Computed values

Task: estimate the HSE result for AuZn2Ga in P4/mmm.
Answer: density of states N(E) averaged over approximately E_F ± 0.2 eV 0.205 states/eV per atom and Fermi-surface average of v_F 12.64 10⁵ m/s

Q: What does PET-OMat-S (machine-learned potential) give for Nb2SN in P6_3/mmc?
A: The lowest optical phonon frequency at Γ (imaginary shown as negative) is 77.40 cm⁻¹.

Task: estimate the r²SCAN result for InAl3P3Sb in Pmm2 (+2% axial strain in the [001] direction) (remark: doubtful).
Answer: hole effective mass (harmonic mean over directions) 0.388 mₑ

Task: estimate the rMS-RPBEl result for Sc3RhCo2 in I4/mmm (I4/mmm order with 56% unlike pairs) (remark: doubtful: it includes the strain energy of another functional's geometry).
Answer: formation energy -0.54 eV/atom